Simulation summary

Task: estimate the HSE06 at r²SCAN's lattice result for N on O's site next to Si on Hf's site in HfZrO4 (Pc) (polar orthorhombic phase, Hf and Zr in alternate (001) planes, charge +2, at a 4-fold site of O, C1 symmetry).
Answer: bond length r(N–O) in the defect centre 1.349 Å and mean Si–O distance (defect Si to 3 O neighbours) 1.647 Å

Q: What does r2SCAN meta-GGA give for the silicon-nitrogen pair (Si(Y)–N(O)) in cubic Y2O3 (q = +3, point group C1)?
A: The bond length r(N–O) in the defect centre is 1.399 Å, the mean Si–O distance (defect Si to 3 O neighbours) is 1.647 Å and the total magnetic moment (spin contribution) is 1 μB.